We ran HSE06 on MgZnTe2 in P-4m2 (+0.5% biaxial strain in the (100) plane) and found that its calculated energy gap is 2.44 eV.
We ran PET-OMAD-S (machine-learned potential) on Na2PtS2 in Immm and found that its formation energy from the elements is -0.87 eV/atom.
When YScP2 in P4/mmm is calculated with PBEsol, the incompressibility is 96 GPa.
We ran r2SCAN on Ba4Li3AgAs4 in Imm2 (on the lattice of Ba4Li3AgP4) (remark: doubtful) and found that its average ε_∞ is 8.704 and its long-wavelength refractive index n_∞ averaged over polarisation directions is 2.950.
We ran PBEsol on RbHS in Cmcm (at 3 GPa) (remark: without LO-TO splitting) and found that its highest-frequency Γ mode without LO–TO splitting is 2533 cm^-1.
When RbMgBi in P4/nmm (-1.5% biaxial strain in the (110) plane) is calculated with LDA, the atomic volume is 32.6 Å³ per atom.
We ran r2SCAN on Hf2V2CN3 in Cmmm and found that its average DOS within approximately ±0.2 eV of the Fermi level is 0.471 states/eV per atom.
We ran r2SCAN on K3VO4 in I-42m (-1% biaxial strain in the (001) plane) and found that its out-of-plane strain ε_⊥ for the (001) orientation is 1.466 %.
When CdInAlTe4 in I-4 is calculated with PET-MAD-S 1.6 (machine-learned potential), the atomic volume is 34.9 Å³ per atom.
We ran r2SCAN on LaPt2Cd2 in I4/mmm (on the lattice of LaPt2Sn2) and found that its average DOS within approximately ±0.2 eV of the Fermi level is 0.617 states/eV per atom, its free-carrier plasma energy averaged over all directions is 4.823 eV, its ab-plane unscreened plasma frequency is 5.037 eV, its ⟨ρλ⟩ (orientational average) is 12.73 10⁻¹⁶ Ω m², its basal-plane resistivity scaling figure of merit (ρ_0λ) is 11.60 10⁻¹⁶ Ω m² and its c-axis resistivity–mean free path product is 15.81 10⁻¹⁶ Ω m².
When InPbSb2 in R-3m is calculated with HSE06, the average DOS within approximately ±0.2 eV of the Fermi level is 0.493 states/eV per atom, the Fermi-surface average of v_F is 9.312 10⁵ m/s, the G_VRH is 21.35 GPa, the E_Hill is 56.46 GPa, the C11 is 82.83 GPa and the C12 is 32.07 GPa.
We ran HSE06 on TeSeO4 in Ima2 and found that its maximum zone-centre vibrational frequency of the computational cell is 861.9 cm^-1.